Computed values

We ran DD-PBE0 on HSE06 geometries on a nearest-neighbor C_O–H_i pair in monoclinic zirconia (charge 0, spin 1/2, on the O site with 3 Zr at a mean 2.09 Å, about C1 symmetry, nucleus: Zr with 6 O at 2.10 to 2.24 Å, 1 C at 2.21 Å and 1 H at 2.25 Å, 2.21 Å from the atom with the most spin) (remark: this charge is never the stable one; the isotropic part lacks core polarization) and found that its axial ⁹¹Zr hyperfine coupling b (A∥ = a + 2b) is -4.40 MHz.